Computed values

aluminum, (001) thin film, thickness ≈ 12 Å, Ni substituted for the outermost Al by LDA => density of states within about 0.2 eV of the Fermi level 0.567 states/eV per atom